1. LuAu3As2 [C2/m]: PBEsol lattice constant a 15.62 angstrom, cell length b 4.250 angstrom, lattice parameter c 7.450 angstrom, mass per unit volume 12.90 g/cm3, ⟨d_NN⟩ 2.595 angstrom, β (conventional cell) 107.7 degrees